Simulation summary

Formula; System; Method; Remark; Result
silicon-rich hydrogenated amorphous silicon nitride (SiN:H) with 13% H (modelled as Si52N56H16); one NH3 molecule; transition-state theory on r²SCAN on r²SCAN+rVV10 geometries; "not checked against measurements; the glass is a bond-switching model; may hold only below about 10^5 Pa; for the intact gas, which may also react with the glass; uncertain by an order of magnitude or more; a real film may be far more permeable; in some cells the gas only turns or shifts at the saddle, or a lower path may be missing, or the gas reacts beyond the saddle, or one of the path's saddles is unconfirmed, so the barrier may be too low"; log10 of the permeability in mol/(m s Pa) (dilute gas, 25 °C, median over 5 cells) -76.7
amorphous phase of GeS2; one NH3 molecule; transition-state theory on PBE0-D3(BJ) on r²SCAN+rVV10 geometries; "not checked against measurements; a learned potential made the glass; uncertain by an order of magnitude or more; a real film may be far more permeable; in some cells one of the path's saddles is unconfirmed, so the barrier may be too low, or a lower path may be missing, or the barrier is only a lower bound for its path, or the top is approximate, as no saddle converged"; "log10 of the permeability in mol/(m s Pa) (dilute gas, 200 °C, median over 5 cells) -15.5; log10 of the permeability in mol/(m s Pa) (dilute gas, 400 °C, median over 5 cells) -15.4"
glassy SiO_x at x = 1.75 (Si40O70 structural model); one HF molecule, at one cell's bottleneck, centred 2.72 Å from the nearest atom of the undisturbed glass, closest contact H to O 2.05 Å; transition-state theory on r²SCAN+rVV10; "not checked against measurements; the glass is a bond-switching model; uncertain by an order of magnitude or more; a real film may be far more permeable"; "log10 of the permeability in mol/(m s Pa) (that cell's, dilute gas, 200 °C) -11.4; log10 of the permeability in mol/(m s Pa) (that cell's, dilute gas, 400 °C) -11.9; log10 of the permeability in mol/(m s Pa) (that cell's, dilute gas, 900 °C) -12.4"
amorphous phase of Zr2Al2O7; one N2 molecule, at one cell's bottleneck, centred 1.51 Å from the nearest atom of the undisturbed glass, closest contact N to O 2.17 Å; transition-state theory on r²SCAN+rVV10; "not checked against measurements; a learned potential made the glass; bonds of the glass change; for the intact gas, which may also react with the glass; the gas is partly an ion, which semilocal DFT favours; a lower path may be missing; uncertain by an order of magnitude or more; a real film may be far more permeable"; "log10 of the permeability in mol/(m s Pa) (that cell's, dilute gas, 25 °C) -113.9; log10 of the permeability in mol/(m s Pa) (that cell's, dilute gas, 200 °C) -77.7; log10 of the permeability in mol/(m s Pa) (that cell's, dilute gas, 400 °C) -59.4"
borosilicate glass with four B to 15 Si (modelled as Si30B8O72); one NH3 molecule, at one cell's bottleneck, in a ring of 8 Si, 2 B and 10 O atoms, centred 2.02 Å from the nearest atom of the undisturbed glass, closest contact H to O 2.28 Å; transition-state theory on r²SCAN+rVV10; "not checked against measurements; the glass is a bond-switching model; uncertain by an order of magnitude or more; a real film may be far more permeable"; "log10 of the permeability in mol/(m s Pa) (that cell's, dilute gas, 200 °C) -14.9; log10 of the permeability in mol/(m s Pa) (that cell's, dilute gas, 400 °C) -14.8; log10 of the permeability in mol/(m s Pa) (that cell's, dilute gas, 900 °C) -14.6"
amorphous TiSi2O6; one NO molecule, at one cell's bottleneck, in a ring of 2 Ti, 4 Si and 6 O atoms, centred 1.88 Å from the nearest atom of the undisturbed glass, closest contact N to O 2.46 Å; transition-state theory on r²SCAN+rVV10; "not checked against measurements; a learned potential made the glass; the search can miss sites where the gas takes an electron or reacts; uncertain by an order of magnitude or more; a real film may be far more permeable"; "log10 of the permeability in mol/(m s Pa) (that cell's, dilute gas, 200 °C) -23.6; log10 of the permeability in mol/(m s Pa) (that cell's, dilute gas, 400 °C) -21.2; log10 of the permeability in mol/(m s Pa) (that cell's, dilute gas, 900 °C) -18.6"
amorphous GeO2; one H2 molecule, at one cell's bottleneck, in a ring of 9 Ge and 9 O atoms, centred 2.29 Å from the nearest atom of the undisturbed glass, closest contact H to O 2.42 Å; transition-state theory on r²SCAN+rVV10; "not checked against measurements; a learned potential made the glass; the top is approximate, as no saddle converged; uncertain by an order of magnitude or more; a real film may be far more permeable"; "log10 of the permeability in mol/(m s Pa) (that cell's, dilute gas, 25 °C) -17.2; log10 of the permeability in mol/(m s Pa) (that cell's, dilute gas, 200 °C) -15.4; log10 of the permeability in mol/(m s Pa) (that cell's, dilute gas, 400 °C) -14.5"
SiO2 (amorphous, Si:OH = 6:1, model formula Si36O75H6); one Cl2 molecule; transition-state theory on rev-vdW-DF2 on r²SCAN+rVV10 geometries; "not checked against measurements; the glass is a bond-switching model; uncertain by an order of magnitude or more; a real film may be far more permeable; in some cells a lower path may be missing, or counted from a lower form of the glass"; "log10 of the permeability in mol/(m s Pa) (dilute gas, 200 °C, median over 5 cells) -30.4; log10 of the permeability in mol/(m s Pa) (dilute gas, 400 °C, median over 5 cells) -25.9"